DFT results

Formula & Space group & System & Functional & Remark & Result \\
\hline
GeAsSe & Pnna & N on Se's site, in the growth that favours it most, with chemical potentials relative to the elements of -1.03 eV for N and -0.5 eV for Se & r2SCAN+rVV10 with HSE06 band edges & not checked against measurements & formation energy with Fermi level at valence band top (charge +1) 2.65 eV; formation energy with Fermi level at valence band top (charge 0) 3.04 eV; formation energy with Fermi level at valence band top (charge -1) 3.81 eV; formation energy with Fermi level in mid gap 2.67 eV \\
Cu & Fm-3m & adsorbed atomic Cl on the (111) surface, unreconstructed, with the B step (close-packed, with a triangular microfacet), on the vicinal (332) surface with terraces 11.7 Å wide, one Cl per 7.6 Å of step, with Cl at the step, in an hcp hollow, bonded to 1 Cu of the step's edge and 2 Cu of the terrace & PBEsol & not checked against measurements; on a coarse k-mesh; may be a saddle & energy above its best site at the step 0.20 eV \\
amorphous Mo3Si & - & melt-quenched, atoms at rest & PBEsol + Kubo-Greenwood & the same calculation in r2SCAN missed its lab check on glasses; not fully relaxed; a learned potential made the glass & residual resistivity 133 μΩ cm \\
2H-WSe2 & P6_3/mmc & As replacing W (As_W) & DD-RSH-CAM & this method missed its lab check & transition level above valence band (0/-1) 0.57 eV; transition level below conduction band (0/-1) 0.94 eV \\
amorphous InGaZnO_x (In/Ga/Zn molar ratio 3/1/1) & - & In atom (bonded to 6 O at 2.12 to 2.28 Å), defect-free, melt-quenched sample 4 & r2SCAN & such values missed their lab check, which had only other elements; a learned potential made the glass & quadrupole coupling C_Q of ¹¹⁵In 153 MHz; field-gradient asymmetry η 0.69 \\
W & Pm-3n & Co on W's site, the lowest of the inequivalent sites & PBEsol on r2SCAN geometries & not checked against measurements & solution energy (against bulk Co) 0.45 eV \\
InAs & F-43m & interstitial-type Frank partial dislocation, partial with b = 1/3⟨111⟩ bounding a (111) stacking fault, ξ ∥ ⟨110⟩, lowest-energy core of those found, dipole supercell with cores 22 Å apart & HSE06 on r2SCAN geometries & not checked against measurements; the cell has little or no gap, so it may not be converged & line energy (core, elastic and stacking fault parts, mean of the As and In cores) 0.800 eV/Å \\
Hf0.5Zr0.5O2 on SiO2/Si(001) & - & Si atom (bonded to 1 H at 1.48 Å, 1 O at 1.66 Å and 2 Si at 2.31 to 2.33 Å; 0.6 Å into the Si from the Si/SiO2 interface at the channel's upper face) in a stack & PBEsol ΔSCF on HSE06 geometries & atoms' shifts narrowly missed their lab check; one small model of the interface; the frozen core made Si's shifts 12% too large in test molecules & core-level Si 2p binding-energy shift (relative to the mean line inside the Si) 0.85 eV; initial-state part of the Si 2p shift (relative to the mean line inside the Si) 0.24 eV; final-state (screening) part of the Si 2p shift (relative to the mean line inside the Si) 0.61 eV \\
MoH2Cp adsorbed on Mo(111) & - & - & rev-vdW-DF2 & this method missed its lab check & formation energy (against Mo(s), CH4(g) and H2(g)) 2.44 eV \\
amorphous InGaZnO_x (In/Ga/Zn molar ratio 4/1/1) & - & O atom (bonded to 2 In, 1 Ga and 1 Zn; 3.51 Å from the defect) at interstitial H (charge -1; as a hydroxyl; nearest metals In at 2.3 Å, Zn at 2.4 Å, In at 2.6 Å, In at 2.7 Å and In at 3.4 Å) & LAK on r2SCAN geometries & such values missed their lab check; a learned potential made the glass; it may ionize in a larger cell; metals trap two of the electrons, and in HSE06 such forms are almost never as stable as charge +1; includes a lasting rearrangement of the glass & quadrupole coupling C_Q of ¹⁷O 2.93 MHz \\
a free-standing (101) film of 8 cation layers cut from polar orthorhombic (Pca21) Hf0.5Zr0.5O2 & - & polar axis c, Hf and Zr in alternate planes, at -1.5% biaxial strain, with 1 × (OH⁻ added on the positive face and H⁺ added on the negative face) per 36 Å² cell & HSE06 on r2SCAN+rVV10 geometries & not checked against measurements; sensitive to the arrangement of H; the k-mesh can miss a band edge & electron affinity (from the bulk band edge, polarization's positive face) 1.32 eV; electron affinity (from the bulk band edge, polarization's negative face) 1.22 eV \\
α-cristobalite SiO2(101) with 4.9 single silanols per nm² & - & C atom (in a molecule with no bond to the surface; bonded to 3 H and C) of intact adsorbed EtCOOH, coverage 0.61 per nm² & HSE06 ΔSCF on r2SCAN+rVV10 geometries & its lab check passed, but had no case like this & core-level C 1s binding energy (from the vacuum level of the adsorbate-free surface, calibrated to one measured line) 290.64 eV \\
antiparallel bilayer SnS2 sliding from AbC AcB to AbC BaC stacking & - & anion positions in capital letters, lowest atomic plane first & rev-vdW-DF2 & not checked against measurements & lattice constant (fixed at the lone layer's) 3.676 Å; change in the electrostatic potential step (vacuum above minus below) -37.3 mV; switchable 2D polarization (half the magnitude of the change in the vertical dipole per area) 0.165 pC/m; 2D elastic constant C11 of one layer 72.2 N/m; 2D elastic constant C12 of one layer 17.1 N/m \\
zinc blende Ge0.5Si0.5 & F-43m & interstitial W (W_i), ordered host, defect in charge state 0 & HSE06 (partly with r2SCAN force constants) + T-matrix and Boltzmann transport & the same calculation in r2SCAN missed its lab check; from a small supercell, whose images affect the defect strongly; the real, disordered material conducts heat much less well & lattice thermal conductivity at 300 K (1e17 defects/cm³) 132 W/(m K); lattice thermal conductivity at 300 K (1e18 defects/cm³) 124 W/(m K); lattice thermal conductivity at 300 K (1e19 defects/cm³) 85.6 W/(m K); lattice thermal conductivity at 300 K (1e20 defects/cm³) 34.1 W/(m K); lattice thermal conductivity at 300 K (1e21 defects/cm³) 11.3 W/(m K) \\
clean (0001) face of Al2O3 in the alpha phase & - & surface Al atom (bonded to 3 O, and to N of the adsorbate; 0.4 Å above the adsorbate-free surface's top heavy atom; one of 2 alike) beside the adsorbed product of the step Hf(NEtMe)4 → Hf(NEtMe)3* + NEtMe*, coverage = 0.73/nm2 & r2SCAN ΔSCF on r2SCAN+rVV10 geometries & its lab check passed, but had no case like this; the product may have lower forms & core-level Al 2p3/2 binding-energy shift (relative to the substrate's own line) -0.57 eV; initial-state part of the Al 2p3/2 shift (relative to the substrate's own line) -0.69 eV; final-state (screening) part of the Al 2p3/2 shift (relative to the substrate's own line) 0.12 eV \\
the gas-phase dissociative electron attachment e⁻ + ZrMeF → ZrF⁻ + CH3 & - & - & PBE0-D3(BJ)//ωB97X-D3(BJ) & not checked against measurements; a ground state's spin is unsure & thermochemical threshold energy at 0 K 2.18 eV \\
ZnInGaO4 & R3m & Sb replacing Zn (Sb_Zn), ordered cell, defect charge +1, defect density 1e20 cm⁻³, relaxation time approximation at 300 K, scattering by free carriers not included & HSE06 (partly with r2SCAN force constants) + T-matrix and Boltzmann transport & the same calculation in r2SCAN missed its lab check on dopants that give free carriers; the defect's scattering is probably a little low; the real, disordered material conducts heat much less well & phonon frequency (below which 50% of the heat is carried) 2.2 THz; phonon mean free path (below which 50% of the heat is carried) 38 nm \\
LaF3 (0001) & - & ligand transfer F* + In(CH3)3 → CH3* + InF(CH3)2, which hands CH3 to a top La atom (originally bonded to 9 F), 1.33 nm² slab cell & RPBE//r2SCAN+rVV10 & r2SCAN+rVV10 missed its lab check on barriers; a higher saddle may lie on the way; no saddle was found & overall barrier (largest rise from any state to a later one, desorption included) 1.74 eV \\
amorphous Si3N4 with 4.3 NH2 and 4.3 NH per nm² & - & reaction N-H* + HfCp(NMe2)3 → N-Hf(C5H5)(NMe2)2* + HNMe2 (HfCp(NMe2)3 = (cyclopentadienyl)tris(dimethylamido)hafnium) at a full inhibitor layer of methanesulfonic acid (bound by MeSO3H + NH2* → CH3SO3* + NH3; 3.4 per nm²), 1.16 nm² cell, gas at 10 Pa & transition-state theory on r2SCAN+rVV10 & not checked against measurements; a spectator ligand has slipped on or left its metal; from a constrained structure, not a true saddle; its edge-sharing tetrahedra may be unusually reactive; one patch of a glass that a learned potential made; the slab has a lower form; with estimated vibrations & Arrhenius activation energy of the reaction from the adsorbed state (250 °C) 2.44 eV; log10 of the prefactor of the reaction from the adsorbed state in s⁻¹ (250 °C) 11.0; log10 of the rate constant of the reaction from the adsorbed state in s⁻¹ (250 °C) -12.5; log10 of the reaction probability per collision (250 °C) -25.2 \\
amorphous InGaZnO_x (In/Ga/Zn molar ratio 3/1/2) & - & Zn atom (bonded to 5 O; 2.94 Å from the defect) at interstitial H (charge -1; as H on metal; nearest metals Ga at 1.8 Å, In at 1.8 Å, Zn at 2.9 Å, In at 3.0 Å and In at 3.3 Å) & r2SCAN & such values missed their lab check; a learned potential made the glass; usually not the lowest form at this charge; the sign means little, as η is near 1 & quadrupole coupling C_Q of ⁶⁷Zn 19.4 MHz; field-gradient asymmetry η 0.96 \\
gaseous SnH3Ph & - & name: trihydrido(phenyl)tin & binary-encounter-Bethe (BEB) theory on Hartree-Fock orbitals with an ωB97M-V threshold & not checked against measurements & total electron-impact ionization cross section at 70 eV 17.4 Å²; total electron-impact ionization cross section at 100 eV 16.6 Å²; total electron-impact ionization cross section at 200 eV 12.9 Å²; total electron-impact ionization cross section at 500 eV 7.39 Å²; total electron-impact ionization cross section at 1000 eV 4.44 Å² \\
diamond cubic Si & Fd-3m & interstitial Zn (Zn_i), charge +1, spin 1/2, about Td symmetry, nucleus: Si with 4 Si at 2.35 to 2.36 Å, 4.83 Å from the atom with the most spin, mean of 4 alike & DD-PBE0 on HSE06 geometries & probably depends on the cell's size; the isotropic part lacks core polarization & isotropic ²⁹Si hyperfine coupling a -61.2 MHz; axial ²⁹Si hyperfine coupling b (A∥ = a + 2b) -4.82 MHz \\
SiC & P6_3mc & one As atom replacing one C atom at the (3,1)-type single Shockley SF on (0001), 4H polytype, Zhdanov notation read towards the Si face, charge state +1 & r2SCAN (VASP) & - & Bader charge of As (on the site nearest the fault plane) -1.9 e; shortest As-Si distance (on the site nearest the fault plane) 2.194 Å; displacement of As off its site (on the site nearest the fault plane) 0.02 Å; Bader charge of As (far from the fault) -1.9 e; shortest As-Si distance (far from the fault) 2.195 Å; displacement of As off its site (far from the fault) 0.04 Å \\
reaction [MoO2(OH)2(H2O)] + C6H8O7 ⇌ [MoO2(C6H7O7)(OH)] + 2 H2O in aqueous solution & - & ligand, in any protonation state: citrate & r2SCAN-D4/SMD//B3LYP-D4 with no outer waters & not checked against measurements, and ωB97M-V/SMD's mean absolute error on binding constants is 8.1 log units & log10 of the equilibrium constant at 25 °C 4.7 \\